{"compound": "La2AuSi3", "space_group": "P-6m2", "method": "optB88-vdW", "formation enthalpy [eV atom⁻¹]": -0.72}
{"compound": "HfSnS4", "space_group": "P-3m1", "method": "r2SCAN+D3(BJ)", "formation enthalpy [eV atom⁻¹]": -1.24}
{"compound": "Mg₂LaNbO₆", "space_group": "I4/m, no. 87", "method": "hybrid DFT (HSE06)", "formation enthalpy [eV atom⁻¹]": -2.51}
{"compound": "BiSbS₃", "space_group": "Pmn2₁, no. 31", "method": "DFT-LDA", "remark": "doubtful: it includes the strain energy of another functional's geometry", "formation enthalpy [eV atom⁻¹]": -0.36}